DFT results

| compound | space group | case | theory | remark | result |
|---|---|---|---|---|---|
| scandium hafnium nitride (Sc$_{5}$HfN$_{4}$) | C2/m | (1 0 0) surface plane, 13.4 Å film | SG4 | - | density of states within about 0.2 eV of the Fermi level 0.469 states/eV per atom |
| ScNi2Ge2 | I4/mmm | (100) surface, 3.9 Å film | HSE06 hybrid DFT | - | density of states within about 0.2 eV of the Fermi level 0.366 states/eV per atom |
| Pt$_{3}$Sn intermetallic | P6$_{3}$/mmc | (0001) surface plane, 6.9 Å film | vdW-DF2 | - | density of states within about 0.2 eV of the Fermi level 0.994 states/eV per atom |
| Sc4RuPd3 | P4/mmm | (110) surface, 11.3 Å film | HISS | doubtful | density of states within about 0.2 eV of the Fermi level 0.504 states/eV per atom |
| NaCl-type scandium monoselenide | - | (1 1 0) surface plane, 15.3 Å film | BEEF-vdW | - | density of states within about 0.2 eV of the Fermi level 0.747 states/eV per atom |
| LaRh$_{2}$SbAs | P4/nmm | (1 0 0) surface plane, 6.6 Å film | DFT (PBEsol) | - | density of states within about 0.2 eV of the Fermi level 0.842 states/eV per atom |
| francium copper arsenide (FrCuAs) | C2/m | (0 1 0) surface plane, 6.2 Å film | DFT (PBEsol) | - | density of states within about 0.2 eV of the Fermi level 0.610 states/eV per atom |
| Zr6AlO | R-3 | (11-20) surface, 8.4 Å film | HSE06 hybrid DFT | - | density of states within about 0.2 eV of the Fermi level 0.776 states/eV per atom |
| Fe$_{4}$Pt$_{5}$ intermetallic | I4/mmm | - | DFT (PBEsol) | - | density of states within about 0.2 eV of the Fermi level 1.031 states/eV per atom; spin polarisation near the Fermi level -52.08 %; elastic constant C11 226.3 GPa; elastic constant C12 269.5 GPa; elastic constant C13 200.8 GPa; elastic constant C33 307.3 GPa |
| HfIn$_{2}$ intermetallic | - | (001) slab, about 13 Å thick | DFT (PBEsol) | - | density of states within about 0.2 eV of the Fermi level 0.425 states/eV per atom |
| hafnium phosphide (Hf$_{3}$P) | Cmcm | - | DFT (PBEsol) | - | density of states within about 0.2 eV of the Fermi level 0.684 states/eV per atom; shear modulus (Hill average) 63.16 GPa; Young's modulus (Hill average) 165.1 GPa; Poisson's ratio (Hill average) 0.307; longitudinal speed of sound in a polycrystal 4.240 km/s; transverse speed of sound in a polycrystal 2.237 km/s |
| barium zinc germanide (Ba$_{3}$Zn$_{4}$Ge$_{2}$) | C2/m | - | r2SCAN meta-GGA | - | density of states within about 0.2 eV of the Fermi level 0.545 states/eV per atom |
| magnesium nickel phosphide (MgNiP) | P4/nmm | (1 0 0) surface plane, 7.5 Å film | SCAN+rVV10 | - | density of states within about 0.2 eV of the Fermi level 0.538 states/eV per atom |
| VNiGa$_{2}$ intermetallic | P4/mmm | - | DFT (PBEsol) | - | density of states within about 0.2 eV of the Fermi level 0.530 states/eV per atom; mean Fermi velocity 3.415 10⁵ m/s; shear modulus (Hill average) 66.46 GPa; Young's modulus (Hill average) 176.7 GPa; elastic constant C11 270.0 GPa; elastic constant C12 94.34 GPa |
| ScTi2Ru3 | P4/mmm | - | mBEEF | - | density of states within about 0.2 eV of the Fermi level 0.330 states/eV per atom |
| Ru$_{4}$Ir intermetallic | R$\bar{3}$m | - | DFT-LDA | - | density of states within about 0.2 eV of the Fermi level 1.006 states/eV per atom |